Calculated properties

With HSE06 hybrid DFT, we obtain for MnAu2In (Pmmm) a magnetic moment of 0.0 μB/atom. Calculations on DyInSe2 (R-3m) with r2SCAN meta-GGA yield a magnetic moment of 1.2 μB/atom. Calculations on Ca2CrO3Br (P4/nmm) with r2SCAN+rVV10 (remark: not the ground state) yield a magnetic moment of 0.4 μB/atom. With DFT-LDA, we obtain for TaNbCo4 (P-3m1) a magnetic moment of 0.2 μB/atom. With N12, we obtain for ZrTiCo2 (Fm-3m) ((111) in-plane biaxial strain of -2.4%) a magnetic moment of 0.0 μB/atom. Calculations on MnCo7 (Fm-3m) (-1% biaxial strain in the (001) plane) with LAK yield a magnetic moment of 2.0 μB/atom. With PBEsol+SOC, we obtain for MnZn (P4/mmm) (up-up-down magnetic order) a magnetic moment of 0.4 μB/atom. Calculations on Rh4Au2Ni5 (P-1) with rVV10 yield a magnetic moment of 0.3 μB/atom. Calculations on In2CuMnS4 (Amm2) with TASK yield a magnetic moment of 0.5 μB/atom. With HSE06 hybrid DFT, we obtain for NbCoNiAl (F-43m) ((001) in-plane biaxial strain of -1.5%) a magnetic moment of 0.5 μB/atom. With HSE06 hybrid DFT, we obtain for FeRh2Te4 (P-1) a magnetic moment of 0.0 μB/atom. With LDA+U, we obtain for MnBiO4 (I41/amd) (moments alternating up-down-up-down) a magnetic moment of 0.0 μB/atom.